When Mg7IrPt2 (P3m1) is calculated with r²SCAN, the mean Bader basin volume (Mg) is 6.7 Å³, the mean Bader basin volume (Ir) is 47.6 Å³ and the mean Bader basin volume (Pt) is 47.0 Å³.
When WP2O7 (P21, monoclinic) is calculated with r2SCAN+U, the bulk modulus is 69 GPa.
We ran r²SCAN on Li2AgIn8 (P4/mmm, tetragonal) and found that its nearest neighbours (Ag–In) is 2.86 Å, its nearest neighbours (In–In) is 3.12 Å and its nearest neighbours (Li–In) is 3.15 Å.
We ran r2SCAN+rVV10 on Rb3AlCl6 (P21/c, monoclinic) and found that its electron density of states mass is 0.44 m_e, its effective density of conduction states at 300 K is 7.3e+18 per cm³, its distance to the next conduction band is 0.49 eV, its hole mass is 19 m_e, its hole density of states mass is 16 m_e and its effective density of valence states at 300 K is 1.6e+21 per cm³.
We ran r²SCAN on Mg2Rh4Zn2B (I4/mmm, tetragonal) and found that its colour CIELAB (L*) is 75, its colour CIELAB (a*) is 6, its colour CIELAB (b*) is 3 and its colour CIELAB (C*) is 7.
When TaCrMn (Imma, orthorhombic) is calculated with r²SCAN (remark: With all its spins parallel, the crystal lies 7.5 meV per spin above this order in r2SCAN, which is far less than in the model. So its spins don't follow the model, and none of these values can be relied on), the Curie Weiss temperature is 404 K.
When Ni6AlSi (P4/mmm, tetragonal) is calculated with r²SCAN, the nearest neighbours (Ni–Ni) is 2.40 Å, the nearest neighbours (Ni–Si) is 2.40 Å and the nearest neighbours (Ni–Al) is 2.48 Å.
When Cs3RbK4Br8 (R-3m, rhombohedral) is calculated with HSE, the computed band gap is 5.52 eV.
We ran r²SCAN on Ba8Ga2Ge (C2/m, monoclinic) and found that its bulk modulus is 14 GPa.
When MnNiRh6 (P4/mmm, tetragonal) is calculated with r²SCAN, the field gradient Vzz (Mn) is -0.49 ×10²¹ V/m², the field gradient's asymmetry (Mn) is 0.00, the quadrupole coupling size (Mn) is 3.90 MHz, the highest NQR line (Mn) is 1.17 MHz, the field gradient Vzz (Ni) is 0.56 ×10²¹ V/m² and the field gradient's asymmetry (Ni) is 0.00.
We ran r2SCAN+rVV10 on C4H7NO2S (P212121, orthorhombic) and found that its elastic constant (C44) is 11.9 GPa, its elastic constant (C55) is 9.5 GPa and its elastic constant (C66) is 8.0 GPa.
We ran HSE on FrTlF3 (Fm-3m, cubic) and found that its computed least direct gap is 4.03 eV, its computed band gap with spin-orbit coupling is 3.42 eV and its computed least direct gap with spin-orbit coupling is 4.01 eV.
When Hf2Pt3Au3 (R32) is calculated with r²SCAN, the mean Bader charge (Hf) is 1.96 e, the mean Bader charge (Pt) is -0.83 e and the mean Bader charge (Au) is -0.48 e.
When Sr2Rh3AgSb4 (P-4m2, tetragonal) is calculated with r²SCAN, the colour CIELAB (L*) is 72, the colour CIELAB (a*) is 1, the colour CIELAB (b*) is 19 and the colour CIELAB (C*) is 19.
We ran r2SCAN shifted to the HSE06 gap on RbNp(SO4)2 (P21/c, monoclinic) and found that its refractive index at long wavelengths is 1.65, its electronic permittivity is 2.72, its refractive index at 589 nm is 1.66, its birefringence at long wavelengths is 0.021, its birefringence at 589 nm is 0.022 and its Abbe number is 70.
When Mg2I3Br (C2/m, monoclinic) is calculated with r2SCAN+rVV10, the electrons per atom (filled shells, I 5p) is 5.6, the band centre from the valence band top (filled shells, I 5p) is -1.54 eV, the electrons per atom (filled shells, Br 4p) is 5.7 and the band centre from the valence band top (filled shells, Br 4p) is -2.40 eV.